DFT results

According to rev-vdW-DF2//r²SCAN+rVV10, the reaction Hf* + HCOOH(g) → Hf(HCOO)* + H* (on O) at a top Hf atom (originally bonded to 6 O) on pristine monoclinic HfO2(-111) (1.31 nm^2 surface supercell) (remark: not checked against measurements) has a reaction energy of the ligand uptake step of -2.55 eV. According to rev-vdW-DF2//r²SCAN+rVV10, the reaction Al(hfac)* + F* + Hhfac(g) → Al(hfac)2* + HF(g) at the added Al atom (originally bonded to 5 F) on α-AlF3(01-12) with a single AlF3 ad-unit (1.92 nm^2 surface supercell) (remark: not checked against measurements; a state may be metastable; crowded by its periodic images) has a reaction energy of the ligand uptake step of -0.57 eV.